{"formula": "a free-standing (011) film of 8 cation layers cut from polar orthorhombic (Pca21) HfO2", "case": "polar axis c, at +3% biaxial strain, with 1 × (OH⁻ added on the positive face and H⁺ added on the negative face) per 39 Å² cell", "xc": "one-shot HSE06 on r²SCAN+rVV10 orbitals and geometries", "remark": "not checked against measurements; rough, as the bare film leaves this phase", "reaction energy relative to the bare film per pair of charges added to the surfaces, with uptake of H2O (negative if favorable) [eV]": -0.818}
{"formula": "a-InGaZnO (In:Ga:Zn = 2:1:3)", "case": "O atom (bonded to 2 In and 2 Zn at 1.91 to 2.43 Å), quenched sample no. 1, free of defects", "xc": "r2SCAN", "remark": "such values missed their lab check; a learned potential made the glass", "electric quadrupole coupling constant C_Q of the O-17 nucleus [MHz]": -1.48, "EFG asymmetry parameter η": 0.88}
{"formula": "a-InGaZnO (In:Ga:Zn = 4:2:3)", "case": "O atom (bonded to 3 In; 2.60 Å from the defect) at an O vacancy holding two H (charge 0; as two H on metals; the missing O was bonded to 3 In; nearest metals In at 2.0 Å, In at 2.2 Å, In at 2.3 Å, Ga at 3.0 Å and Zn at 3.1 Å)", "xc": "r2SCAN", "remark": "not checked against measurements; a learned potential made the glass; with the core hole its sign may differ", "O 1s XPS binding energy shift (initial-state approximation) referenced to the mean of all O sites in the defect-free film [eV]": -0.59, "initial-state O 1s core-level binding energy shift relative to the same atom in the defect-free structure [eV]": 0.00}
{"formula": "*WOCl4 + *Si → *WOCl3 + *SiCl on W(110)", "xc": "optB88-vdW//rev-vdW-DF2", "remark": "the same calculation in rev-vdW-DF2 missed its lab check; the barrier may be far too high, as the path may not begin at the reactant's lowest pose", "activation energy Ea (reference: reactants adsorbed separately) [eV]": 0.78}
{"formula": "aqueous equilibrium [ZrCl(OH)(H2O)6]²⁺ + Cl⁻ + H⁺ ⇌ [ZrCl2(H2O)6]²⁺ + H2O", "xc": "DLPNO-CCSD(T)/CBS//B3LYP-D4 plus ωB97M-V/SMD solvation with no outer waters and a literature proton hydration energy", "remark": "not checked against measurements, and ωB97M-V/SMD's mean absolute error on binding constants is 8.1 log units", "decadic logarithm of Keq at 25 °C": 3.6}
{"formula": "GaSb", "case": "Al(Ga) defect, 1 × 10²⁰ neutral defects per cubic centimeter", "xc": "PBEsol (partly with r²SCAN force constants) + T-matrix and Boltzmann transport", "remark": "the same calculation in r2SCAN missed its lab check; the host's gap nearly or wholly closes in this functional", "lattice thermal conductivity (LTC) at T = 200 K [W m⁻¹ K⁻¹]": 42.4, "lattice thermal conductivity (LTC) at T = 400 K [W m⁻¹ K⁻¹]": 19.0, "lattice thermal conductivity (LTC) at T = 600 K [W m⁻¹ K⁻¹]": 11.4}
{"formula": "InGaZnO4", "sg": "P2/m, #10", "case": "Li(Zn)-Li(Zn) complex, chemically ordered cations, lowest-energy relaxed structure in each charge state", "xc": "DD-r²SCAN", "remark": "the pair may not be bound; not checked against measurements", "min eig(Pij), elastic dipole tensor, q = -2, EF − E_VBM = 0 (positive for expansion) [eV]": -12.0, "elastic dipole tensor, middle principal component, q = -2, EF at VBM, positive if the defect expands the lattice [eV]": -3.1, "highest elastic dipole principal value for the defect with charge -2, Fermi level at the top of the valence band (expansion positive) [eV]": -0.7}
{"formula": "the reaction TiCpCl3* → Ti(cyclo[CCHCHCHCH])Cl3* + H* on Si-terminated C54-TiSi2(111) precovered with 7.3 CH3 per nm²", "case": "1.36 nm² cell", "xc": "harmonic transition-state theory on r²SCAN+rVV10//rev-vdW-DF2", "remark": "the same calculation in rev-vdW-DF2 missed its lab check on clean surfaces' barriers; the surface itself rearranges; the layer rearranges into a lower form than its reference; counts from the reactant's rearranged layer; the top may be too high, as its layer is in a higher form than the reactant's; may include a further rebuilding of the surface; may be too fast, as any rise to the separated fragments isn't counted", "log10 kf(200 °C) in s⁻¹": -12.0, "log10 kf(300 °C) in s⁻¹": -7.8, "log10 kf(400 °C) in s⁻¹": -4.8}
{"formula": "gaseous Ru(C4H6)(CO)3⁺", "case": "doublet, cation of: (butadiene)tricarbonylruthenium", "xc": "ωB97X-D3(BJ)", "E_ZPE [eV]": 3.130}
{"formula": "ZrNi2Si2", "sg": "I4/mmm, #139", "xc": "PBEsol", "remark": "not checked against measurements", "specific Sharvin conductance, (001) plane [×10¹⁵ S/m²]": 0.913, "specific Sharvin conductance, (100) plane [×10¹⁵ S/m²]": 0.712, "specific Sharvin conductance, (110) plane [×10¹⁵ S/m²]": 0.685, "specific Sharvin conductance, (101) plane [×10¹⁵ S/m²]": 0.759, "specific Sharvin conductance, (111) plane [×10¹⁵ S/m²]": 0.695, "⟨G/A⟩ in the ballistic limit, averaged over all plane normals [×10¹⁵ S/m²]": 0.785}
{"formula": "AlF adsorbed on Al/Co-terminated CoAl(110)", "xc": "rev-vdW-DF2", "remark": "this method missed its lab check on binding energies", "harmonic-oscillator adsorption free energy at 10 Pa, 200 °C [eV]": -1.66, "harmonic-oscillator adsorption free energy at 10 Pa, 300 °C [eV]": -1.43, "harmonic-oscillator adsorption free energy at 10 Pa, 400 °C [eV]": -1.20}
{"formula": "bare β-Si3N4(0001)", "case": "N atom (bonded to 2 C and Hf, and to Si of the surface; one of 3 alike) of intact adsorbed Hf(NMe2)4, coverage 0.67 per nm²", "xc": "r²SCAN on r²SCAN+rVV10 geometries", "remark": "the surface is metastable, as it has a lower form; partly dissociated, with a bond stretched by over 18%", "ground-state q_Bader(N) [e]": -1.51, "final-state Bader charge of N, including the core-hole charge [e]": -1.32, "extra electrons in the adsorbate's Bader volumes with the core hole relative to the ground state (overestimate of charge transfer)": 0.22, "spread of the N 1s initial-state shifts across like atoms (highest minus lowest) [eV]": 0.06}
{"formula": "amorphous Al2O3 with 7.2 OH groups/nm²", "case": "C atom (bonded to 3 H and C; one of 3 alike) of intact adsorbed tBuNH2, areal coverage of 0.90 per square nanometer", "xc": "r²SCAN on r²SCAN+rVV10 geometries", "remark": "one small patch, and a learned potential made the glass; the surface is metastable, as it has a lower form", "ground-state q_Bader(C) [e]": -0.03, "final-state Bader charge of C, including the core-hole charge [e]": -1.12, "extra electrons in the adsorbate's Bader volumes with the core hole relative to the ground state (overestimate of charge transfer)": 0.08, "spread of the C 1s initial-state shifts across like atoms (highest minus lowest) [eV]": 0.25}
{"formula": "AlMe3 on F-terminated Si(100)-(2×1) with one F per dimer atom", "case": "coverage 0.85 per nm², reacted: split into AlC2H6F (with F from the surface, on F) and CH3 (on Si), 1 Al-C bond opened", "xc": "ωB97M-V//r²SCAN+rVV10", "remark": "not checked against measurements; counts from the monomer, though the vapour can be largely dimers; other products may be lower", "reactive adsorption energy relative to the gas-phase molecule (negative = exothermic) [eV]": -2.38}
{"formula": "Mg2Tl", "sg": "P-62m, #189", "case": "r²SCAN geometry", "xc": "r²SCAN+SOC", "⟨vF⟩ [×10⁵ m/s]": 8.98}
{"formula": "bare monoclinic ZrO2(-111)", "case": "ordered monolayer of the thiol C4H10S (R-SH → RS* + H*, R = butyl, H* on a surface anion), 4.51 molecules per nm², 2 per cell", "xc": "r²SCAN+rVV10 on rev-vdW-DF2 geometries", "remark": "this kind of calculation missed its lab check; such changes were mostly too negative; protons moved, so the layer isn't quite the equation's product", "work function shift ΔΦ on coating (vacuum-level step, excluding band bending) [eV]": -0.75}
{"formula": "bare, unpassivated (110) RuAl", "case": "surface Ru atom (bonded to 6 Al and 4 Ru, and to O of the adsorbate; 0.1 Å above the adsorbate-free surface's top heavy atom) beside intact adsorbed CO2, areal coverage of 1.00 per square nanometer", "xc": "r²SCAN+rVV10", "shortest Ru–Al bond [angstrom]": 2.57, "maximum bond distance r_max(Ru–Al) [angstrom]": 2.66, "d_min(Ru–Ru) [angstrom]": 2.96, "largest bonded Ru–Ru distance [angstrom]": 3.05, "substrate–adsorbate bond distance d(Ru–O) [angstrom]": 2.18}
{"formula": "Ga2O3 in the amorphous state", "case": "Ga atom (bonded to 5 O; 2.85 Å from the defect) at interstitial H (charge -1; as H on metal; nearest metals Ga at 1.6 Å, Ga at 2.8 Å, Ga at 2.9 Å, Ga at 3.0 Å and Ga at 3.2 Å)", "xc": "r2SCAN", "remark": "such values missed their lab check; a learned potential made the glass; usually not the lowest form at this charge", "⁷¹Ga quadrupolar coupling constant C_Q [MHz]": -13.3, "EFG asymmetry parameter η": 0.75}
{"formula": "isolated sulfur adatom on an unsupported 2H-MoTe2 monolayer", "xc": "rev-vdW-DF2", "remark": "not checked against measurements", "E_f (q = 0) vs. α-S [eV]": 0.97}
{"formula": "B20 CoSi(001)/B20 CoSi(001) interface with 28.6 × 10¹⁴ O atoms/cm²", "case": "layers listed bottom to top, close-packed directions aligned", "xc": "PBEsol", "remark": "the same calculation in r2SCAN missed its lab check; an idealized interface; the parted faces rebuild; a lower structure may exist", "work of separation at the weakest cut [J m⁻²]": 0.84}
{"formula": "an isolated pair of neutral He and Zr atoms", "case": "lowest electronic state found, classical scattering by the repulsive part of the potential, by centre-of-mass energy", "xc": "scalar-relativistic CCSD(T)", "remark": "not checked against measurements", "momentum-transport cross section for collisions at 100 eV [Å²]": 1.64, "momentum-transport cross section for collisions at 300 eV [Å²]": 0.814, "momentum-transport cross section for collisions at 1000 eV [Å²]": 0.314, "momentum-transport cross section for collisions at 3000 eV [Å²]": 0.108}
{"formula": "water attack in the aqueous phase that breaks the Si–Si bond of SiHF-Si on a (100)-type edge of a ten-atom silicon cage passivated with hydrogen", "case": "associative reaction in pure water with 3 more waters included explicitly", "xc": "PBE0-D3(BJ)/SMD//B3LYP-D4", "remark": "this method missed its lab check", "Gibbs energy change ΔG for forming the prereaction complex from the separated reactants at 25 °C [kJ/mol]": 28.1, "G_rel of the 1st TS (Si–O formation with 2-fold H transfer, 25 °C, separated reactants as reference) [kJ/mol]": 65.4, "free-energy difference at 25 °C (first intermediate, an adduct, minus separated reactants) [kJ/mol]": 56.7, "Gibbs energy change from the separated reactants to transition state 2 (Si–Si bond scission) at 25 °C [kJ/mol]": 74.4, "free energy of intermediate 2, with the bond cleaved and a new group on the centre, relative to the isolated reactants at 25 °C [kJ/mol]": 63.4, "Gibbs energy ΔG of transition state 3 (involving 2 hydrogen transfers) at 25 °C referenced to the reactants at infinite separation [kJ/mol]": 65.2}
{"formula": "TaC", "sg": "Fm-3m", "case": "Mn on Ta's site, rich limits set by the pure elements or spontaneous vacancies, ignoring other compounds", "xc": "PBEsol on r²SCAN geometries", "remark": "not checked against measurements", "Mn impurity formation energy in the Ta-rich limit, referenced to bulk Mn [eV]": 1.57, "Mn impurity formation energy in the C-rich limit, referenced to bulk Mn [eV]": 1.14}
{"formula": "a-InGaZnO (In:Ga:Zn = 3:2:1)", "case": "O atom (neighbours Ga at 1.80 Å (which has 4 O), Zn at 1.95 Å (5 O), Ga at 2.10 Å (6 O); 2.88 Å from the defect) at interstitial H (charge -1; as H on metal; nearest metals In at 1.9 Å, In at 2.0 Å, Ga at 2.8 Å, Ga at 3.0 Å and In at 3.5 Å)", "xc": "LAK on r²SCAN geometries", "remark": "such values missed their lab check; a learned potential made the glass; the structure isn't a minimum in HSE06; usually not the lowest form at this charge", "electric quadrupole coupling constant C_Q of the O-17 nucleus [MHz]": -3.45, "EFG asymmetry parameter η": 0.69}